Relaxed structures from a DFT study of InMe3 adsorbed on bare rutile GeO2(110)

They can include metastable forms and reference structures, such as a clean host or a free molecule. Learned potentials proposed many of the starting structures, and made any amorphous part.

A slab (C3Ge48H9InO96), relaxed in r2SCAN+rVV10 with the first 72 atoms held:
157
Lattice="10.6193 0 0 3.3333 10.0826 0 0 0 33" pbc="T T F"
O 6.471 0.84 5
O 8.796 2.521 5
O 11.121 4.201 5
O 2.828 5.881 5
O 5.153 7.562 5
O 7.479 9.242 5
Ge 5.308 0 6.067
Ge 7.633 1.681 6.067
Ge 9.959 3.361 6.067
Ge 12.284 5.041 6.067
Ge 3.99 6.722 6.067
Ge 6.316 8.402 6.067
O 8.778 0.096 6.162
O 4.163 1.584 6.163
O 11.103 1.776 6.162
O 6.489 3.264 6.163
O 2.809 3.457 6.162
O 8.814 4.944 6.163
O 5.135 5.137 6.162
O 11.139 6.625 6.163
O 7.46 6.818 6.162
O 2.846 8.305 6.163
O 9.786 8.498 6.162
O 5.171 9.986 6.163
Ge 10.618 0 6.459
Ge 2.324 1.68 6.459
Ge 4.649 3.361 6.459
Ge 6.975 5.041 6.459
Ge 9.3 6.722 6.459
Ge 11.626 8.402 6.459
O 6.47 0.84 7.44
O 8.796 2.52 7.44
O 11.121 4.2 7.44
O 2.827 5.881 7.44
O 5.153 7.561 7.44
O 7.478 9.242 7.44
O 10.617 0 8.256
O 2.323 1.68 8.256
O 4.649 3.361 8.256
O 6.974 5.041 8.256
O 9.299 6.722 8.256
O 11.625 8.402 8.256
Ge 6.47 0.84 9.282
Ge 8.795 2.52 9.282
Ge 11.121 4.2 9.282
Ge 2.827 5.881 9.282
Ge 5.152 7.561 9.282
Ge 7.478 9.242 9.282
O 8.347 0.692 9.391
O 4.593 0.988 9.39
O 10.672 2.372 9.391
O 6.918 2.668 9.39
O 2.378 4.053 9.391
O 9.244 4.349 9.39
O 4.704 5.733 9.391
O 11.569 6.029 9.39
O 7.029 7.413 9.391
O 3.276 7.71 9.39
O 9.355 9.094 9.391
O 5.601 9.39 9.39
Ge 1.161 0.84 9.512
Ge 3.486 2.52 9.512
Ge 5.811 4.201 9.512
Ge 8.137 5.881 9.512
Ge 10.462 7.562 9.512
Ge 12.788 9.242 9.512
O 10.617 -0.001 10.677
O 2.323 1.68 10.677
O 4.649 3.36 10.677
O 6.974 5.041 10.677
O 9.3 6.721 10.677
O 11.625 8.402 10.677
O 6.473 0.843 11.245
O 11.121 4.201 11.245
O 5.151 7.555 11.245
O 7.481 9.237 11.25
O 8.819 2.537 11.257
O 2.806 5.86 11.26
Ge 5.311 0.001 12.409
Ge 7.651 1.689 12.387
Ge 3.971 6.711 12.389
Ge 6.31 8.401 12.409
O 8.743 0.145 12.54
O 4.205 1.525 12.534
O 6.525 3.217 12.538
Ge 10.004 3.387 12.48
O 2.785 3.493 12.549
O 8.833 4.906 12.548
Ge 12.242 5.01 12.486
O 5.103 5.186 12.543
O 11.169 6.59 12.541
O 7.417 6.871 12.546
O 2.88 8.255 12.532
O 9.745 8.555 12.539
O 5.213 9.927 12.536
O 11.076 1.809 12.551
Ge 4.647 3.355 12.621
Ge 6.973 5.042 12.615
Ge 9.306 6.719 12.623
Ge 11.625 8.402 12.64
Ge 3.334 10.078 12.639
Ge 2.323 1.679 12.652
O 6.472 0.842 13.662
O 8.781 2.518 13.651
O 11.115 4.204 13.72
O 2.841 5.891 13.659
O 5.148 7.56 13.661
O 7.477 9.242 13.671
O 2.349 1.646 14.499
O 4.661 3.344 14.476
O 6.965 5.042 14.499
O 9.299 6.737 14.475
O 11.629 8.409 14.494
O 3.34 10.055 14.492
Ge 6.47 0.832 15.448
Ge 8.805 2.514 15.422
Ge 2.826 5.874 15.435
Ge 5.153 7.564 15.446
Ge 7.481 9.241 15.457
O 10.604 2.381 15.721
O 6.951 2.622 15.745
O 2.407 4.118 15.734
Ge 8.168 5.886 15.739
O 8.3 0.743 15.758
Ge 1.142 0.852 15.843
O 4.635 0.933 15.785
Ge 5.785 4.176 15.778
O 9.21 4.27 15.795
O 4.691 5.779 15.753
O 11.643 6.013 15.755
O 7.001 7.448 15.755
Ge 10.499 7.546 15.849
O 3.327 7.647 15.777
O 9.316 9.132 15.771
O 5.651 9.328 15.793
Ge 3.474 2.532 15.852
Ge 12.793 9.239 15.86
Ge 11.137 4.185 16.053
O 2.295 1.714 16.932
O 4.684 3.351 16.931
O 6.96 5.065 16.923
O 9.303 6.674 16.907
O 11.619 8.419 16.946
O 3.335 10.074 16.939
C 11.137 4.19 17.997
H 8.578 1.947 18.253
H 10.627 5.097 18.33
H 10.652 3.284 18.36
H 1.545 4.192 18.358
H 6.817 2.024 18.519
In 7.735 4.503 18.829
C 7.788 2.371 18.875
H 8.487 7.002 19.278
H 7.948 2.026 19.896
C 7.823 6.361 19.855
H 6.82 6.789 19.862
H 8.183 6.249 20.875

A slab (C3Ge48H9InO96), relaxed in r2SCAN+rVV10 with the first 72 atoms held:
157
Lattice="10.6193 0 0 3.3333 10.0826 0 0 0 33" pbc="T T F"
O 6.471 0.84 5
O 8.796 2.521 5
O 11.121 4.201 5
O 2.828 5.881 5
O 5.153 7.562 5
O 7.479 9.242 5
Ge 5.308 0 6.067
Ge 7.633 1.681 6.067
Ge 9.959 3.361 6.067
Ge 12.284 5.041 6.067
Ge 3.99 6.722 6.067
Ge 6.316 8.402 6.067
O 8.778 0.096 6.162
O 4.163 1.584 6.163
O 11.103 1.776 6.162
O 6.489 3.264 6.163
O 2.809 3.457 6.162
O 8.814 4.944 6.163
O 5.135 5.137 6.162
O 11.139 6.625 6.163
O 7.46 6.818 6.162
O 2.846 8.305 6.163
O 9.786 8.498 6.162
O 5.171 9.986 6.163
Ge 10.618 0 6.459
Ge 2.324 1.68 6.459
Ge 4.649 3.361 6.459
Ge 6.975 5.041 6.459
Ge 9.3 6.722 6.459
Ge 11.626 8.402 6.459
O 6.47 0.84 7.44
O 8.796 2.52 7.44
O 11.121 4.2 7.44
O 2.827 5.881 7.44
O 5.153 7.561 7.44
O 7.478 9.242 7.44
O 10.617 0 8.256
O 2.323 1.68 8.256
O 4.649 3.361 8.256
O 6.974 5.041 8.256
O 9.299 6.722 8.256
O 11.625 8.402 8.256
Ge 6.47 0.84 9.282
Ge 8.795 2.52 9.282
Ge 11.121 4.2 9.282
Ge 2.827 5.881 9.282
Ge 5.152 7.561 9.282
Ge 7.478 9.242 9.282
O 8.347 0.692 9.391
O 4.593 0.988 9.39
O 10.672 2.372 9.391
O 6.918 2.668 9.39
O 2.378 4.053 9.391
O 9.244 4.349 9.39
O 4.704 5.733 9.391
O 11.569 6.029 9.39
O 7.029 7.413 9.391
O 3.276 7.71 9.39
O 9.355 9.094 9.391
O 5.601 9.39 9.39
Ge 1.161 0.84 9.512
Ge 3.486 2.52 9.512
Ge 5.811 4.201 9.512
Ge 8.137 5.881 9.512
Ge 10.462 7.562 9.512
Ge 12.788 9.242 9.512
O 10.617 -0.001 10.677
O 2.323 1.68 10.677
O 4.649 3.36 10.677
O 6.974 5.041 10.677
O 9.3 6.721 10.677
O 11.625 8.402 10.677
O 6.469 0.84 11.245
O 11.117 4.199 11.244
O 2.83 5.878 11.25
O 5.158 7.561 11.245
O 8.771 2.503 11.257
O 7.505 9.255 11.26
Ge 9.944 3.346 12.386
Ge 12.281 5.038 12.409
Ge 3.992 6.726 12.409
Ge 6.33 8.416 12.388
Ge 5.35 0.029 12.486
O 4.186 1.544 12.541
Ge 7.593 1.645 12.48
O 11.067 1.825 12.54
O 6.518 3.233 12.548
O 2.768 3.513 12.539
O 8.846 4.894 12.538
O 5.097 5.194 12.546
O 11.181 6.566 12.534
O 7.424 6.863 12.543
O 2.888 8.247 12.536
O 9.759 8.532 12.548
O 5.207 9.937 12.532
O 8.755 0.132 12.55
Ge 2.322 1.68 12.64
Ge 4.649 3.354 12.623
Ge 6.973 5.042 12.615
Ge 9.305 6.721 12.62
Ge 3.333 10.078 12.639
Ge 11.625 8.402 12.651
O 6.468 0.847 13.72
O 8.802 2.533 13.651
O 11.118 4.199 13.662
O 2.828 5.881 13.672
O 5.155 7.565 13.661
O 7.464 9.232 13.659
O 2.315 1.679 14.494
O 4.634 3.366 14.476
O 6.975 5.051 14.499
O 9.311 6.706 14.476
O 11.649 8.367 14.499
O 3.354 10.066 14.492
Ge 8.797 2.51 15.422
Ge 11.127 4.199 15.448
Ge 5.15 7.562 15.446
Ge 7.484 9.242 15.435
Ge 2.827 5.878 15.457
O 8.36 0.759 15.721
Ge 5.797 4.173 15.74
O 9.277 4.304 15.743
O 9.284 9.088 15.734
O 4.586 0.914 15.755
O 10.638 2.434 15.758
Ge 3.488 2.481 15.849
O 7.003 2.676 15.795
O 2.354 4.102 15.771
O 4.68 5.771 15.755
Ge 8.168 5.899 15.777
O 11.608 5.973 15.785
O 6.989 7.441 15.753
O 3.318 7.643 15.792
O 5.644 9.322 15.777
Ge 12.782 9.263 15.843
Ge 1.161 0.835 15.86
Ge 10.455 7.577 15.852
Ge 6.479 0.82 16.053
O 2.308 1.691 16.946
O 4.691 3.343 16.908
O 6.956 5.062 16.923
O 9.297 6.685 16.931
O 11.601 8.44 16.932
O 3.337 10.076 16.939
C 6.475 0.823 17.998
H 5.763 1.58 18.329
H 9.413 2.559 18.259
H 7.485 1.018 18.36
H 9.503 9.925 18.359
H 9.893 4.257 18.517
In 7.253 4.164 18.834
C 9.261 3.445 18.878
H 4.644 4.234 19.28
H 9.542 3.188 19.899
C 5.461 4.665 19.857
H 5.368 5.752 19.863
H 5.453 4.29 20.877

A slab (C3Ge48H9InO96), relaxed in r2SCAN+rVV10 with the first 72 atoms held:
157
Lattice="10.6193 0 0 3.3333 10.0826 0 0 0 33" pbc="T T F"
O 6.471 0.84 5
O 8.796 2.521 5
O 11.121 4.201 5
O 2.828 5.881 5
O 5.153 7.562 5
O 7.479 9.242 5
Ge 5.308 0 6.067
Ge 7.633 1.681 6.067
Ge 9.959 3.361 6.067
Ge 12.284 5.041 6.067
Ge 3.99 6.722 6.067
Ge 6.316 8.402 6.067
O 8.778 0.096 6.162
O 4.163 1.584 6.163
O 11.103 1.776 6.162
O 6.489 3.264 6.163
O 2.809 3.457 6.162
O 8.814 4.944 6.163
O 5.135 5.137 6.162
O 11.139 6.625 6.163
O 7.46 6.818 6.162
O 2.846 8.305 6.163
O 9.786 8.498 6.162
O 5.171 9.986 6.163
Ge 10.618 0 6.459
Ge 2.324 1.68 6.459
Ge 4.649 3.361 6.459
Ge 6.975 5.041 6.459
Ge 9.3 6.722 6.459
Ge 11.626 8.402 6.459
O 6.47 0.84 7.44
O 8.796 2.52 7.44
O 11.121 4.2 7.44
O 2.827 5.881 7.44
O 5.153 7.561 7.44
O 7.478 9.242 7.44
O 10.617 0 8.256
O 2.323 1.68 8.256
O 4.649 3.361 8.256
O 6.974 5.041 8.256
O 9.299 6.722 8.256
O 11.625 8.402 8.256
Ge 6.47 0.84 9.282
Ge 8.795 2.52 9.282
Ge 11.121 4.2 9.282
Ge 2.827 5.881 9.282
Ge 5.152 7.561 9.282
Ge 7.478 9.242 9.282
O 8.347 0.692 9.391
O 4.593 0.988 9.39
O 10.672 2.372 9.391
O 6.918 2.668 9.39
O 2.378 4.053 9.391
O 9.244 4.349 9.39
O 4.704 5.733 9.391
O 11.569 6.029 9.39
O 7.029 7.413 9.391
O 3.276 7.71 9.39
O 9.355 9.094 9.391
O 5.601 9.39 9.39
Ge 1.161 0.84 9.512
Ge 3.486 2.52 9.512
Ge 5.811 4.201 9.512
Ge 8.137 5.881 9.512
Ge 10.462 7.562 9.512
Ge 12.788 9.242 9.512
O 10.617 -0.001 10.677
O 2.323 1.68 10.677
O 4.649 3.36 10.677
O 6.974 5.041 10.677
O 9.3 6.721 10.677
O 11.625 8.402 10.677
O 6.469 0.84 11.245
O 11.117 4.198 11.245
O 2.831 5.877 11.25
O 5.159 7.561 11.245
O 8.771 2.503 11.257
O 7.505 9.255 11.26
Ge 9.944 3.346 12.387
Ge 12.281 5.038 12.409
Ge 3.992 6.726 12.409
Ge 6.33 8.416 12.388
Ge 5.35 0.029 12.486
O 4.186 1.544 12.54
Ge 7.593 1.644 12.48
O 11.067 1.825 12.54
O 6.518 3.233 12.548
O 2.768 3.513 12.539
O 8.846 4.894 12.538
O 5.097 5.194 12.546
O 11.181 6.566 12.534
O 7.424 6.863 12.543
O 2.888 8.247 12.536
O 9.759 8.532 12.549
O 5.208 9.936 12.532
O 8.755 0.132 12.551
Ge 2.322 1.68 12.64
Ge 4.649 3.354 12.623
Ge 6.973 5.042 12.615
Ge 9.305 6.721 12.621
Ge 3.333 10.078 12.639
Ge 11.625 8.402 12.651
O 6.468 0.847 13.72
O 8.802 2.533 13.651
O 11.118 4.199 13.662
O 2.828 5.881 13.671
O 5.155 7.565 13.661
O 7.464 9.232 13.659
O 2.315 1.679 14.494
O 4.634 3.365 14.475
O 6.976 5.05 14.499
O 9.311 6.705 14.476
O 11.649 8.367 14.499
O 3.354 10.065 14.492
Ge 8.798 2.509 15.422
Ge 11.128 4.198 15.448
Ge 5.15 7.561 15.446
Ge 7.485 9.241 15.435
Ge 2.827 5.877 15.457
O 8.36 0.759 15.721
Ge 5.797 4.173 15.739
O 9.278 4.303 15.744
O 9.284 9.087 15.733
O 4.586 0.913 15.754
O 10.638 2.433 15.757
Ge 3.488 2.48 15.849
O 7.003 2.676 15.796
O 2.354 4.101 15.771
O 4.68 5.771 15.755
Ge 8.168 5.898 15.779
O 11.608 5.972 15.785
O 6.989 7.44 15.753
O 3.318 7.643 15.793
O 5.644 9.321 15.777
Ge 12.782 9.263 15.843
Ge 1.162 0.834 15.86
Ge 10.455 7.576 15.852
Ge 6.479 0.819 16.052
O 2.308 1.691 16.946
O 4.692 3.342 16.907
O 6.956 5.061 16.924
O 9.297 6.685 16.931
O 11.601 8.439 16.932
O 3.337 10.076 16.939
C 6.474 0.821 17.996
H 9.411 2.536 18.246
H 5.772 1.588 18.329
H 7.486 0.998 18.36
H 9.485 9.928 18.357
H 9.891 4.232 18.514
In 7.249 4.138 18.825
C 9.257 3.419 18.869
H 4.642 4.185 19.294
H 9.533 3.156 19.889
C 5.46 4.63 19.859
H 5.355 5.715 19.856
H 5.466 4.264 20.883

A slab (C3Ge48H9InO96), relaxed in r2SCAN+rVV10 with the first 72 atoms held:
157
Lattice="10.6193 0 0 3.3333 10.0826 0 0 0 33" pbc="T T F"
O 6.471 0.84 5
O 8.796 2.521 5
O 11.121 4.201 5
O 2.828 5.881 5
O 5.153 7.562 5
O 7.479 9.242 5
Ge 5.308 0 6.067
Ge 7.633 1.681 6.067
Ge 9.959 3.361 6.067
Ge 12.284 5.041 6.067
Ge 3.99 6.722 6.067
Ge 6.316 8.402 6.067
O 8.778 0.096 6.162
O 4.163 1.584 6.163
O 11.103 1.776 6.162
O 6.489 3.264 6.163
O 2.809 3.457 6.162
O 8.814 4.944 6.163
O 5.135 5.137 6.162
O 11.139 6.625 6.163
O 7.46 6.818 6.162
O 2.846 8.305 6.163
O 9.786 8.498 6.162
O 5.171 9.986 6.163
Ge 10.618 0 6.459
Ge 2.324 1.68 6.459
Ge 4.649 3.361 6.459
Ge 6.975 5.041 6.459
Ge 9.3 6.722 6.459
Ge 11.626 8.402 6.459
O 6.47 0.84 7.44
O 8.796 2.52 7.44
O 11.121 4.2 7.44
O 2.827 5.881 7.44
O 5.153 7.561 7.44
O 7.478 9.242 7.44
O 10.617 0 8.256
O 2.323 1.68 8.256
O 4.649 3.361 8.256
O 6.974 5.041 8.256
O 9.299 6.722 8.256
O 11.625 8.402 8.256
Ge 6.47 0.84 9.282
Ge 8.795 2.52 9.282
Ge 11.121 4.2 9.282
Ge 2.827 5.881 9.282
Ge 5.152 7.561 9.282
Ge 7.478 9.242 9.282
O 8.347 0.692 9.391
O 4.593 0.988 9.39
O 10.672 2.372 9.391
O 6.918 2.668 9.39
O 2.378 4.053 9.391
O 9.244 4.349 9.39
O 4.704 5.733 9.391
O 11.569 6.029 9.39
O 7.029 7.413 9.391
O 3.276 7.71 9.39
O 9.355 9.094 9.391
O 5.601 9.39 9.39
Ge 1.161 0.84 9.512
Ge 3.486 2.52 9.512
Ge 5.811 4.201 9.512
Ge 8.137 5.881 9.512
Ge 10.462 7.562 9.512
Ge 12.788 9.242 9.512
O 10.617 -0.001 10.677
O 2.323 1.68 10.677
O 4.649 3.36 10.677
O 6.974 5.041 10.677
O 9.3 6.721 10.677
O 11.625 8.402 10.677
O 6.469 0.834 11.245
O 8.798 2.516 11.25
O 11.124 4.204 11.245
O 5.152 7.562 11.245
O 2.851 5.898 11.257
O 7.457 9.22 11.26
Ge 7.628 1.679 12.409
Ge 9.962 3.362 12.409
Ge 1.683 5.05 12.387
Ge 8.622 10.072 12.389
O 8.735 0.15 12.546
O 4.198 1.533 12.532
O 11.063 1.833 12.539
O 6.53 3.205 12.536
O 2.774 3.506 12.54
O 8.857 4.886 12.534
O 11.176 6.578 12.538
Ge 4.036 6.747 12.48
O 7.436 6.854 12.549
O 2.865 8.267 12.548
Ge 6.274 8.371 12.486
O 9.753 8.546 12.543
O 5.2 9.951 12.541
Ge 2.323 1.681 12.64
Ge 4.652 3.357 12.639
O 5.108 5.17 12.551
Ge 9.298 6.716 12.621
Ge 11.624 8.403 12.615
Ge 3.337 10.08 12.623
Ge 6.973 5.04 12.651
O 6.465 0.839 13.662
O 8.795 2.52 13.672
O 11.123 4.203 13.662
O 2.813 5.879 13.651
O 5.147 7.565 13.72
O 7.492 9.252 13.659
O 10.617 0.015 14.476
O 2.327 1.687 14.495
O 4.657 3.333 14.492
O 6.999 5.007 14.499
O 9.311 6.705 14.476
O 11.616 8.403 14.499
Ge 6.471 0.842 15.446
Ge 11.121 4.193 15.449
Ge 2.837 5.875 15.422
Ge 7.477 9.235 15.435
Ge 8.799 2.519 15.458
O 4.636 5.742 15.721
O 11.602 5.983 15.745
O 7.058 7.479 15.735
Ge 12.819 9.247 15.74
O 8.319 0.726 15.755
Ge 1.198 0.825 15.849
O 4.644 0.925 15.778
O 10.634 2.411 15.771
O 6.969 2.607 15.793
O 2.332 4.104 15.759
Ge 5.793 4.213 15.843
O 9.286 4.294 15.785
Ge 10.436 7.537 15.778
O 3.242 7.632 15.795
O 9.341 9.14 15.752
O 5.674 9.373 15.755
Ge 3.491 2.517 15.86
Ge 8.125 5.893 15.852
Ge 5.169 7.546 16.054
O 2.317 1.698 16.946
O 4.653 3.352 16.939
O 6.946 5.075 16.932
O 9.335 6.712 16.931
O 11.611 8.425 16.923
O 3.334 10.036 16.908
C 5.165 7.55 17.998
H 2.594 5.309 18.26
H 4.663 8.46 18.331
H 4.67 6.648 18.358
H 6.191 7.54 18.362
H 11.451 5.389 18.523
In 12.372 7.865 18.834
C 12.422 5.733 18.881
H 9.789 0.283 19.279
H 8.12 0.071 19.86
H 1.96 5.388 19.902
C 12.456 9.725 19.856
H 12.814 9.616 20.877

A slab (C3Ge48H9InO96), relaxed in r2SCAN+rVV10 with the first 72 atoms held:
157
Lattice="10.6193 0 0 3.3333 10.0826 0 0 0 33" pbc="T T F"
O 6.471 0.84 5
O 8.796 2.521 5
O 11.121 4.201 5
O 2.828 5.881 5
O 5.153 7.562 5
O 7.479 9.242 5
Ge 5.308 0 6.067
Ge 7.633 1.681 6.067
Ge 9.959 3.361 6.067
Ge 12.284 5.041 6.067
Ge 3.99 6.722 6.067
Ge 6.316 8.402 6.067
O 8.778 0.096 6.162
O 4.163 1.584 6.163
O 11.103 1.776 6.162
O 6.489 3.264 6.163
O 2.809 3.457 6.162
O 8.814 4.944 6.163
O 5.135 5.137 6.162
O 11.139 6.625 6.163
O 7.46 6.818 6.162
O 2.846 8.305 6.163
O 9.786 8.498 6.162
O 5.171 9.986 6.163
Ge 10.618 0 6.459
Ge 2.324 1.68 6.459
Ge 4.649 3.361 6.459
Ge 6.975 5.041 6.459
Ge 9.3 6.722 6.459
Ge 11.626 8.402 6.459
O 6.47 0.84 7.44
O 8.796 2.52 7.44
O 11.121 4.2 7.44
O 2.827 5.881 7.44
O 5.153 7.561 7.44
O 7.478 9.242 7.44
O 10.617 0 8.256
O 2.323 1.68 8.256
O 4.649 3.361 8.256
O 6.974 5.041 8.256
O 9.299 6.722 8.256
O 11.625 8.402 8.256
Ge 6.47 0.84 9.282
Ge 8.795 2.52 9.282
Ge 11.121 4.2 9.282
Ge 2.827 5.881 9.282
Ge 5.152 7.561 9.282
Ge 7.478 9.242 9.282
O 8.347 0.692 9.391
O 4.593 0.988 9.39
O 10.672 2.372 9.391
O 6.918 2.668 9.39
O 2.378 4.053 9.391
O 9.244 4.349 9.39
O 4.704 5.733 9.391
O 11.569 6.029 9.39
O 7.029 7.413 9.391
O 3.276 7.71 9.39
O 9.355 9.094 9.391
O 5.601 9.39 9.39
Ge 1.161 0.84 9.512
Ge 3.486 2.52 9.512
Ge 5.811 4.201 9.512
Ge 8.137 5.881 9.512
Ge 10.462 7.562 9.512
Ge 12.788 9.242 9.512
O 10.617 -0.001 10.677
O 2.323 1.68 10.677
O 4.649 3.36 10.677
O 6.974 5.041 10.677
O 9.3 6.721 10.677
O 11.625 8.402 10.677
O 8.796 2.519 11.238
O 2.819 5.885 11.243
O 5.148 7.568 11.249
O 7.479 9.248 11.249
O 6.495 0.857 11.261
O 11.094 4.186 11.26
Ge 5.321 0.015 12.393
Ge 12.267 5.026 12.387
Ge 3.989 6.717 12.407
Ge 6.321 8.403 12.412
O 4.197 1.535 12.54
Ge 7.671 1.719 12.48
O 11.08 1.814 12.543
O 6.508 3.229 12.547
Ge 9.911 3.333 12.482
O 2.771 3.505 12.532
O 8.841 4.914 12.548
O 5.091 5.196 12.534
O 11.174 6.579 12.541
O 7.419 6.878 12.535
O 9.749 8.549 12.531
O 5.21 9.93 12.547
Ge 10.618 0.009 12.617
O 8.751 0.127 12.555
Ge 2.325 1.681 12.639
Ge 4.646 3.365 12.64
Ge 9.294 6.724 12.634
O 2.883 8.253 12.557
Ge 11.62 8.4 12.605
Ge 6.974 5.041 12.65
O 6.459 0.828 13.658
O 8.795 2.519 13.706
O 11.135 4.206 13.659
O 2.822 5.873 13.654
O 5.158 7.561 13.668
O 7.483 9.244 13.672
O 0.016 0.007 14.493
O 2.332 1.678 14.497
O 4.628 3.372 14.492
O 6.95 5.075 14.495
O 9.293 6.747 14.491
O 11.598 8.395 14.483
Ge 6.469 0.853 15.432
Ge 11.114 4.189 15.435
Ge 2.826 5.881 15.438
Ge 5.15 7.561 15.454
Ge 7.479 9.241 15.461
O 8.276 0.704 15.746
O 6.901 2.601 15.739
O 9.319 4.344 15.726
O 3.298 7.68 15.703
Ge 12.754 9.28 15.672
Ge 1.166 0.874 15.842
O 4.624 0.925 15.769
O 10.678 2.425 15.763
O 2.333 4.113 15.769
Ge 5.815 4.181 15.845
O 4.656 5.797 15.78
Ge 8.152 5.867 15.843
O 11.613 5.995 15.76
O 6.989 7.475 15.786
Ge 10.448 7.547 15.843
O 9.332 9.146 15.785
O 5.616 9.342 15.782
Ge 3.484 2.525 15.865
Ge 8.781 2.541 16.084
O 4.63 3.379 16.94
O 6.994 5.016 16.922
O 9.3 6.737 16.945
O 11.704 8.398 16.924
O 13.876 10.059 16.928
O 2.33 1.661 16.952
C 8.78 2.598 18.016
H 8.752 3.644 18.316
H 4.904 7.671 18.294
H 7.893 2.098 18.396
H 9.679 2.109 18.386
H 3.714 6.352 18.362
In 13.085 8.794 18.664
C 4.005 7.307 18.799
H 7.523 0.029 19.412
H 4.266 7.129 19.842
C 11.766 9.868 19.958
H 8.889 0.697 20.336
H 11.512 9.222 20.799

A slab (C3Ge48H9InO96), relaxed in r2SCAN+rVV10 with the first 72 atoms held:
157
Lattice="10.6193 0 0 3.3333 10.0826 0 0 0 33" pbc="T T F"
O 6.471 0.84 5
O 8.796 2.521 5
O 11.121 4.201 5
O 2.828 5.881 5
O 5.153 7.562 5
O 7.479 9.242 5
Ge 5.308 0 6.067
Ge 7.633 1.681 6.067
Ge 9.959 3.361 6.067
Ge 12.284 5.041 6.067
Ge 3.99 6.722 6.067
Ge 6.316 8.402 6.067
O 8.778 0.096 6.162
O 4.163 1.584 6.163
O 11.103 1.776 6.162
O 6.489 3.264 6.163
O 2.809 3.457 6.162
O 8.814 4.944 6.163
O 5.135 5.137 6.162
O 11.139 6.625 6.163
O 7.46 6.818 6.162
O 2.846 8.305 6.163
O 9.786 8.498 6.162
O 5.171 9.986 6.163
Ge 10.618 0 6.459
Ge 2.324 1.68 6.459
Ge 4.649 3.361 6.459
Ge 6.975 5.041 6.459
Ge 9.3 6.722 6.459
Ge 11.626 8.402 6.459
O 6.47 0.84 7.44
O 8.796 2.52 7.44
O 11.121 4.2 7.44
O 2.827 5.881 7.44
O 5.153 7.561 7.44
O 7.478 9.242 7.44
O 10.617 0 8.256
O 2.323 1.68 8.256
O 4.649 3.361 8.256
O 6.974 5.041 8.256
O 9.299 6.722 8.256
O 11.625 8.402 8.256
Ge 6.47 0.84 9.282
Ge 8.795 2.52 9.282
Ge 11.121 4.2 9.282
Ge 2.827 5.881 9.282
Ge 5.152 7.561 9.282
Ge 7.478 9.242 9.282
O 8.347 0.692 9.391
O 4.593 0.988 9.39
O 10.672 2.372 9.391
O 6.918 2.668 9.39
O 2.378 4.053 9.391
O 9.244 4.349 9.39
O 4.704 5.733 9.391
O 11.569 6.029 9.39
O 7.029 7.413 9.391
O 3.276 7.71 9.39
O 9.355 9.094 9.391
O 5.601 9.39 9.39
Ge 1.161 0.84 9.512
Ge 3.486 2.52 9.512
Ge 5.811 4.201 9.512
Ge 8.137 5.881 9.512
Ge 10.462 7.562 9.512
Ge 12.788 9.242 9.512
O 10.617 -0.001 10.677
O 2.323 1.68 10.677
O 4.649 3.36 10.677
O 6.974 5.041 10.677
O 9.3 6.721 10.677
O 11.625 8.402 10.677
O 8.794 2.521 11.237
O 2.828 5.872 11.243
O 5.158 7.555 11.249
O 7.484 9.241 11.249
O 6.494 0.858 11.261
O 11.098 4.18 11.259
Ge 5.327 0.008 12.393
Ge 12.264 5.03 12.387
Ge 3.985 6.722 12.407
Ge 6.318 8.406 12.412
O 8.751 0.126 12.548
O 4.199 1.533 12.53
Ge 7.681 1.704 12.48
O 11.083 1.812 12.549
Ge 9.917 3.325 12.482
O 2.776 3.504 12.542
O 8.842 4.911 12.542
O 11.173 6.574 12.532
O 7.419 6.873 12.548
O 2.887 8.245 12.534
O 9.75 8.546 12.541
O 5.215 9.928 12.534
Ge 10.617 -0.001 12.65
Ge 2.324 1.674 12.634
O 6.509 3.23 12.554
Ge 4.645 3.356 12.606
Ge 6.983 5.039 12.617
O 5.096 5.19 12.558
Ge 9.301 6.722 12.639
Ge 11.628 8.398 12.64
O 6.455 0.835 13.658
O 8.793 2.521 13.706
O 11.129 4.213 13.658
O 2.817 5.879 13.654
O 5.153 7.567 13.668
O 7.481 9.247 13.672
O 2.347 1.664 14.491
O 4.635 3.336 14.483
O 6.989 5.054 14.494
O 9.301 6.729 14.497
O 11.63 8.377 14.492
O 3.357 10.047 14.494
Ge 6.482 0.835 15.433
Ge 11.108 4.198 15.434
Ge 2.827 5.88 15.437
Ge 5.152 7.559 15.453
Ge 7.478 9.243 15.461
O 8.279 0.695 15.733
O 10.693 2.443 15.716
Ge 5.838 4.157 15.673
O 4.683 5.763 15.702
Ge 1.152 0.858 15.842
O 4.635 0.95 15.786
Ge 3.467 2.511 15.843
O 6.91 2.596 15.755
O 2.36 4.104 15.759
O 9.297 4.335 15.771
Ge 8.172 5.875 15.843
O 11.613 5.967 15.77
O 6.989 7.443 15.781
O 3.322 7.644 15.782
O 9.306 9.143 15.768
O 5.647 9.332 15.788
Ge 12.771 9.251 15.844
Ge 10.466 7.558 15.865
Ge 8.815 2.495 16.086
O 10.597 0.031 16.922
O 2.337 1.677 16.945
O 4.668 3.439 16.924
O 6.926 4.981 16.929
O 11.637 8.379 16.94
O 9.284 6.735 16.952
C 8.881 2.478 18.018
H 9.909 2.278 18.313
H 5.176 7.293 18.299
H 8.247 1.682 18.401
H 8.552 3.446 18.39
H 3.55 6.578 18.364
In 5.476 4.625 18.664
C 4.548 6.554 18.802
H 6.106 2.102 19.353
H 4.46 6.856 19.846
C 6.09 3.022 19.934
H 7.072 3.197 20.369
H 5.358 2.923 20.737
